{"compound": "Al7N2P3As2", "space_group": "Imm2, #44", "method": "DFT (PBEsol)", "a-axis length [Å]": 3.714, "unit cell dimension b [Å]": 3.717, "lattice parameter c [Å]": 35.50, "crystallographic density D_x [g/cc]": 3.115, "mean NN distance [Å]": 2.210}